Calculated properties

crystal, symmetry, system, functional, remark, result
Y2GaAlN4, "C2/m, #12", uniaxial strain ∥ [010]: -0.5%, DFT-r2SCAN, -, "directional harmonic mean hole mass ⟨1/mh*⟩⁻¹ 0.562 m₀; E_strain 0.176 meV atom⁻¹; uniaxial stress (+ tensile, − compressive) -0.745 GPa"
SbAs, "Pmma, #51", "Pmma ordering, 33% unlike pairs", HSE06+D3(BJ), doubtful, mean density of states in a window of roughly ±0.4 eV centred on EF 0.132 states/eV per atom